DFT results

Q: What does ωB97M-V//PBE0-D3(BJ) give for the gas-phase reaction B(OEt)3 + HF → BF(OEt)2 + EtOH (remark: not checked against measurements; the barrier from the reactants' complex may be much higher)?
A: The enthalpy of activation at 298 K (one step, relative to separated reactants) is 64.6 kJ/mol, the single-step activation free energy from separated reactants at 298 K and 1 bar is 107 kJ/mol, the single-step activation free energy from separated reactants at 500 K and 1 bar is 137 kJ/mol and the single-step activation free energy from separated reactants at 700 K and 1 bar is 166 kJ/mol.

Task: estimate the r²SCAN+rVV10//rev-vdW-DF2 result for the reaction Ru(cod)(CO)3(g) + 1/9 (CH3)3CNH2(g) → Ru(s) + 59/18 CH3CCH(g) + 3/2 CO2(g) + 1/9 HCN(g) (cod: 1,5-cyclooctadiene) (remark: this method missed its lab check, putting depositions too far uphill).
Answer: ΔE_rxn (electronic) 5.31 eV, reaction Gibbs energy at 200 °C with all gaseous species at partial pressures of 1 bar 1.84 eV, reaction Gibbs energy at 300 °C with all gaseous species at partial pressures of 1 bar 1.19 eV and reaction Gibbs energy at 400 °C with all gaseous species at partial pressures of 1 bar 0.55 eV

Task: estimate the r²SCAN result for an In atom (bonded to 6 O; 3.77 Å from the defect) at an O vacancy holding one H (charge -1; as H on metal; the missing O was bonded to 2 In and 1 Ga; nearest metals Ga at 1.9 Å, In at 2.2 Å, In at 2.5 Å, In at 3.5 Å and In at 3.7 Å) in a-InGaZnO (In:Ga:Zn = 3:1:1) (remark: not checked against measurements; a learned potential made the glass; it may ionize in a larger cell; metals trap two of the electrons, and in HSE06 such forms are almost never as stable as charge +1; without the cell's charged background, about 0.2 eV higher per unit of positive charge; with the core hole its sign may differ).
Answer: initial-state indium 1s core-electron binding energy minus its mean value in the film without defects 0.06 eV and In 1s binding energy shift in the initial-state approximation, relative to the same atom without the defect -0.17 eV

Q: What does ωB97M-V/SMD//B3LYP-D4 give for the transition state in the aqueous cleavage of the Ga-N bond of Ga(OH)2(H2O)-NH2 (a cluster model of GaN) by OH⁻ (3 further explicit waters, etchant at 1 mol/L, hydrolysis; at this point: Ga-N breaks)?
A: The WBI(Ga–N_leaving) is 0.13, the intrinsic atomic orbital partial charge on the central gallium atom is 1.29 e and the intrinsic atomic orbital (IAO) charge of the departing nitrogen is -0.83 e.

Task: estimate the binary-encounter-Bethe (BEB) theory on Hartree-Fock orbitals with an ωB97M-V threshold result for gaseous InMe3(py) (name: trimethyl(pyridine)indium) (remark: not checked against measurements).
Answer: peak electron-impact total ionization cross section (TICS) 25.2 Å² and peak position of the electron-impact ionization cross section 75 eV

Task: estimate the rev-vdW-DF2//r²SCAN+rVV10 result for tetrakis(dimethylamido)molybdenum adsorbed on amorphous SiO2 with 4.1 OH per nm² (1.45 nm² cell) (remark: not checked against measurements; one patch of a glass that a learned potential made; the slab has a lower form).
Answer: non-dissociative adsorption energy (negative if bound) -1.27 eV

Task: estimate the GGA-PBEsol result for niobium monoxide (NbO) (Pm-3m) (DFT-r2SCAN optimised crystal structure).
Answer: ballistic conductance per unit area across the (001) plane 0.745 ×10¹⁵ S/m², ballistic conductance per unit area across the (110) plane 0.724 ×10¹⁵ S/m² and ballistic conductance per unit area across the (111) plane 0.709 ×10¹⁵ S/m²

Task: estimate the r²SCAN+rVV10 result for tBuCOOH adsorbed on amorphous Al2O3 with 7.2 OH per nm² (coverage 0.90 per nm², intact) (remark: one small patch, and a learned potential made the glass; the surface is metastable, as it has a lower form).
Answer: shortest adsorbate–surface O–Al distance 1.93 Å, H-bond distance (shortest), adsorbate O-H donor, H···O acceptor 1.52 Å, largest change in O–H bond distance upon adsorption 0.065 Å, largest change in C–O bond distance upon adsorption -0.051 Å and largest change in C-C bond length on adsorption -0.011 Å

Task: estimate the harmonic transition-state theory on rev-vdW-DF2 result for HCOOH* dissociation into HCO* and OH* on Cl-precovered Mo(110) (8.9 Cl/nm²) (simulation cell of 1.12 nm² in the surface plane) (remark: this method missed its lab check on clean surfaces' barriers; the layer rearranges into a higher form than its reference, and a lower one may exist).
Answer: log10 of the forward rate constant in s⁻¹ at 200 °C 1.1, log10 of the forward rate constant in s⁻¹ at 300 °C 2.6, log10 of the forward rate constant in s⁻¹ at 400 °C 3.6, log10 of the reverse rate coefficient in s⁻¹ per surface site at 300 °C, for unit coverages of the reacting species -0.9 and log10 of the reactive uptake coefficient at 300 °C, excluding site blocking by the layer -10.8

Q: What does PBEsol with a finer k-mesh on r²SCAN+rVV10 geometries give for a tetragonal KNbO3(001) film (space group P4mm) between two short-circuited NiO2-terminated LaNiO3(001) electrodes (17 cation layers, KO-terminated, cubic perovskite LaNiO3 strained to match the film, abrupt interfaces, single domain) (remark: the same calculation in HSE06 missed its lab check; sensitive to spin; carriers spilled into the film in r2SCAN+rVV10, so barriers and fields reflect a pinned band edge, not the interface)?
A: The conduction-band offset from the electrode Fermi level (P away from the interface) is 1.69 eV, the n-type Schottky barrier with polarisation pointing towards the interface is 1.10 eV, the hole injection barrier at the electrode from which the polarization points away is -0.15 eV and the Schottky barrier for holes ΦBp (P toward the contact) is 0.44 eV.

Task: estimate the GGA-PBEsol result for zinc- and tin-codoped wurtzite GaN, with 4.17% and 4.17% of cation sites occupied, respectively (0 GPa, Ga44Zn2Sn2N48 quasirandom supercell, single configuration, one polar domain) (remark: not checked against measurements).
Answer: piezoelectric coefficient e33 0.79 C m⁻², piezoelectric coefficient e31 -0.44 C m⁻², piezoelectric coefficient e15 -0.30 C m⁻² and effective thin-film piezoelectric coefficient e31,f -0.64 C m⁻²

Task: estimate the LAK on r²SCAN geometries result for an O atom (bonded to 2 In and 2 Zn; 3.85 Å from the defect) at interstitial H (charge -1; as a hydroxyl; nearest metals Ga at 2.3 Å, Zn at 2.4 Å, Zn at 2.5 Å, Ga at 2.6 Å and In at 2.8 Å) in a-InGaZnO (In:Ga:Zn = 1:1:2) (remark: such values missed their lab check; a learned potential made the glass; metals trap two of the electrons, and in HSE06 such forms are almost never as stable as charge +1; includes a lasting rearrangement of the glass).
Answer: NQCC C_Q for ¹⁷O -2.00 MHz

Q: What does vdW-DF2 give for Hf(MeCp)2Me(OMe) adsorbed on TiN(111), with a full layer of NH in the places of the next N (0.68 intact molecules per nm²) (remark: not checked against measurements; an idealized termination)?
A: The electronic adsorption energy ΔE_ads, exothermic negative is -0.75 eV.

Task: estimate the HSE result for F_i migration in β-gallium(III) oxide (path: the lowest for long-range travel along one line, charge -1) (remark: not checked against measurements).
Answer: lowest principal component of the activation elastic dipole tensor, transition state minus the orientation average of the ground state (positive if the crystal expands) -8.0 eV, intermediate principal component of the activation elastic dipole, saddle point minus orientation-averaged ground state (positive if it expands the crystal) -0.5 eV and maximum eigenvalue of the elastic dipole difference P_saddle − ⟨Pgs⟩, with ⟨ ⟩ the average over orientations (positive = expansive) 3.2 eV

Q: What does r²SCAN+SOC give for Lu6Ni2Sn (Immm) (structure optimized with r2SCAN, axes chosen so that c > b > a)?
A: The ballistic conductance per unit area across the (111) plane is 0.160 ×10¹⁵ S/m².

Task: estimate the RPBE-D3//r²SCAN+rVV10 result for O2 adsorbed on 4H-SiC(0001), with one H on each top Si atom (coverage 1.02 per nm², intact) (remark: not checked against measurements; at best metastable, as a reacted form is lower in r2SCAN+rVV10).
Answer: electronic adsorption energy ΔE_ads, exothermic negative -0.07 eV

Task: estimate the r²SCAN + transition-state theory with r²SCAN vibrations result for Al4Ca (I4/mmm) (off-stoichiometric, +0.2 at.% Al) (remark: this method missed its lab check on diffusion in compounds; a lower path may exist).
Answer: activation energy for net-transport (non-tracer) diffusion of whole formula units along the c axis at 300 °C 5.65 eV, common logarithm of the c-axis net-transport diffusivity (not the tracer value) of whole formula units in cm²/s at 100 °C -70.0, common logarithm of the c-axis net-transport diffusivity (not the tracer value) of whole formula units in cm²/s at 300 °C -43.8, common logarithm of the c-axis net-transport diffusivity (not the tracer value) of whole formula units in cm²/s at 400 °C -36.3, D0,c(formula unit), net transport, not tracer 800000 cm²/s and activation volume of the effective mass-transport diffusion coefficient of complete formula units, non-tracer, ∥ c 1.58 atomic volumes

Task: estimate the scalar-relativistic r²SCAN result for an isolated system of one neutral lithium atom and one neutral magnesium atom (most stable electronic state found).
Answer: energy difference ΔE between the second-lowest and lowest electronic configurations found at a separation of 0.3 Å 0.92 eV, energy difference ΔE between the second-lowest and lowest electronic configurations found at a separation of 0.35 Å 0.52 eV, energy difference ΔE between the second-lowest and lowest electronic configurations found at a separation of 0.4 Å 0.33 eV, energy difference ΔE between the second-lowest and lowest electronic configurations found at a separation of 0.45 Å 0.82 eV, energy difference ΔE between the second-lowest and lowest electronic configurations found at a separation of 0.5 Å 0.59 eV and energy difference ΔE between the second-lowest and lowest electronic configurations found at a separation of 0.6 Å 0.64 eV

Task: estimate the r²SCAN result for Gd-doped wurtzite Al0.83Sc0.17N with Gd on 2.08% of cation sites (0 GPa, Al39Sc8GdN48 quasirandom supercell, single configuration, one polar domain) (remark: not checked against measurements).
Answer: stiffness tensor element c11 339 GPa, stiffness tensor element c12 141 GPa, stiffness tensor element c13 123 GPa, stiffness tensor element c33 282 GPa and stiffness tensor element c44 104 GPa

Task: estimate the scalar-relativistic r²SCAN result for an isolated pair of neutral B and Hf atoms (lowest electronic state found).
Answer: E_HOMO at R = 0.45 Å -4.09 eV, E_HOMO at R = 0.5 Å -3.53 eV, E_HOMO at R = 0.6 Å -2.80 eV, E_HOMO at R = 0.7 Å -2.45 eV, E_HOMO at R = 0.8 Å -2.32 eV and E_HOMO at R = 0.9 Å -3.41 eV

Q: What does r²SCAN-D4//ωB97X-D3(BJ) give for the unimolecular decomposition of CoH(CO)4(g) to Co(CO)4(g) and H(g) (remark: not checked against measurements; the double hybrid and the other functionals disagree)?
A: The BDE at 0 K is 2.68 eV.

Q: What does r²SCAN+rVV10 give for the reaction Si-O + HF → Si-F + H-O of one molecule with one Si-O bond in methyl-terminated OSG (SiCOH) with Me/Si ≈ 0.67 (Si27C18O45H54 cell) (before reaction, with the molecule sitting by one 1.63 Å bond taken as typical, where the attacked silicon bonds to 3 O and 1 C and the departing oxygen bridges 2 Si at 148°) (remark: the glass is a bond-switching model)?
A: The distance of the departing oxygen atom from the attacked silicon atom is 1.67 Å, the separation between the Si under attack and the incoming molecule's F is 2.78 Å, the separation between the incoming molecule's F and the transferred H is 0.97 Å and the distance of the transferred hydrogen atom from the leaving oxygen atom is 1.52 Å.

Task: estimate the r²SCAN+rVV10 result for Sn on Se's site in 2H-WSe2 (P63/mmc) (remark: this charge state isn't settled).
Answer: Bader charge of the Sn atom in charge state 0 0.41 e

Q: What does r²SCAN give for polar orthorhombic (Pca21) HfO2 with Ce on 37.5% of the cation sites (stress-free, one quasi-random Hf20Ce12O64 cell) (remark: the polar phase is strongly distorted)?
A: The a-axis length is 5.362 Å, the cell parameter b is 5.206 Å and the c is 5.228 Å.